Simulation summary

- SnPtO4(010) surface (Cmmm), 9.9 Å film: HSE06 ionization potential 6.85 eV
- In2GaAsSb2(100) surface (I-4m2), 8.8 Å film: HSE06 ionization potential 4.91 eV
- Zn3SSe2 (I-4m2), (100) surface, 7.8 Å film: r2SCAN+D4 ionization potential 6.05 eV
- In3Al2PAs4(100) surface (Imm2), 6.2 Å film: r2SCAN ionization potential 5.29 eV
- O′3-type Na3SbCo2O6(010) surface, 13.6 Å film: HISS ionization potential 5.66 eV
- K2W2O7(010) surface (P21/c), 20.6 Å film: HSE06 ionization potential 6.40 eV
- B3NPAs(010) surface (Cm), 8.9 Å film: HSE06 ionization potential 5.93 eV
- Ga4TeSeS2 (Pm), nanosheet, 3 layers: LDA (remark: doubtful) ionization potential 5.17 eV
- TlMnSbI6(11-20) surface (P312), 7.5 Å film: PBEsol ionization potential 5.83 eV
- InGa4PAs4 (Imm2), (010) surface, 4.0 Å film: r2SCAN ionization potential 5.25 eV
- InVO4, (001)-cut slab, about 7 Å thick: PBEsol ionization potential 6.43 eV
- BaCaAsF, (101)-cut slab, about 8 Å thick (on the ordered crystal's own axes): PBEsol+D3 ionization potential 3.00 eV
- CdHg2Se3(010) surface (Cc), 6.5 Å film: LDA ionization potential 5.43 eV
- MgHgS2 (Pna21), (100) surface, 7.1 Å film: vdW-DF2 ionization potential 6.25 eV
- PtSe2 (R-3m), nanosheet, 3 layers: r2SCAN ionization potential 5.23 eV
- La2GeI2 (R-3m), sheet, 3 layers: HISS ionization potential 5.32 eV
- CsInBr3(010) surface (P-1), 15.0 Å film: PBEsol ionization potential 5.79 eV
- Pb5S4Se(110) surface (I4/m), 13.3 Å film: HSE06 ionization potential 4.92 eV
- InGaSSe(100) surface (Pmn21), 11.7 Å film: HSE06 ionization potential 6.27 eV
- trirutile MgBi2O6(001) surface, 14.7 Å film: LAK ionization potential 6.95 eV
- PtSe2Br2, neutral Se monovacancy in a sheet, 20-atom cell: PBEsol (remark: doubtful) ionization potential 5.96 eV
- Bi2SbGaTe6 (Pm), nanosheet, 2 layers: HSEsol (remark: doubtful: this k-mesh is coarse for a metal) ionization potential 5.26 eV
- MoSi2O6(001) surface (C2/c), 7.3 Å film: vdW-DF-cx ionization potential 6.09 eV
- La2AgP2O(110) surface (C2/m), 4.0 Å film: HISS+SOC ionization potential 3.18 eV
- ZnO(11-20) surface (R3m), 8.1 Å film: r2SCAN+D3(BJ)-ATM ionization potential 6.13 eV; vs expt.: ZnO (P63mc): ionisation energy = 7.92 eV
- InSbO3 (R-3), nanosheet, 1 layer: rev-vdW-DF2 ionization potential 5.66 eV
- Al3B2P4As(010) surface (Cm), 5.3 Å film: r2SCAN ionization potential 5.43 eV
- CsO3Cl(11-20) surface (R3m), 6.3 Å film: LDA ionization potential 6.57 eV
- SrWO4(110) surface (Cmc21), 11.2 Å film: HISS (remark: doubtful: the cells may differ in a second way, such as a distortion that only some of them made, so their differences needn't come from the stated change) ionization potential 7.75 eV
- Hf3Pt2Se10 (C2/m), nanosheet, 1 layer: r2SCAN+D3(BJ) ionization potential 5.64 eV
- NaBaAgSnSe4(100) surface (I-4), 7.4 Å film: r2SCAN+SOC ionization potential 5.64 eV
- Hf3TiS4Se4 (Cm), nanosheet, 1 layer: MVS ionization potential 6.33 eV